{"formula": "monoclinic HfO2", "sg": "P21/c", "case": "Os on Hf's site, net spin 2 μB at charge +2 and 3 μB at charge +1", "xc": "HISS", "remark": "a lower electronic state was found; the carrier changes its orbital on the way; the host also self-traps holes; from an extrapolated curve; such barriers missed their lab check, and real ones can be far lower", "classical capture barrier from the configuration-coordinate curves (hole capture at charge +1) [eV]": 0.00}
{"formula": "4H-SiC", "sg": "P63mc", "case": "vanadium (V, which isn't a vacancy) on Si's site, on the quasi-cubic site of Si, net spin 1 μB at charge 0 and 2 μB at charge -1", "xc": "HSE06 hybrid DFT", "remark": "from an extrapolated curve; such barriers missed their lab check, and real ones can be far lower", "classical capture barrier from the configuration-coordinate curves (hole capture at charge -1) [eV]": 1.79}
{"formula": "GaN (gallium nitride)", "case": "Va(N)-Si(Ga) pair, total magnetization (μB): 1 for q = +1, 0 for q = 0", "xc": "HISS", "remark": "the pair isn't bound at some charges; such barriers missed their lab check, and real ones can be far lower", "classical capture barrier from the configuration-coordinate curves (electron capture at charge +1) [eV]": 0.02, "Marcus capture barrier (electron capture at charge +1) [eV]": 0.02, "classical capture barrier from the configuration-coordinate curves (hole capture at charge 0) [eV]": 1.96, "Marcus capture barrier (hole capture at charge 0) [eV]": 1.45}
{"formula": "Ge (germanium)", "case": "Va(Ge), total magnetization (μB): 1 for q = -3, 0 for q = -4", "xc": "DD-r²SCAN", "remark": "one charge would lose its carrier to a band; such barriers missed their lab check, and real ones can be far lower", "classical capture barrier from the configuration-coordinate curves (electron capture at charge -3) [eV]": 0.03, "Marcus capture barrier (electron capture at charge -3) [eV]": 0.03, "Marcus capture barrier (hole capture at charge -4) [eV]": 1.91}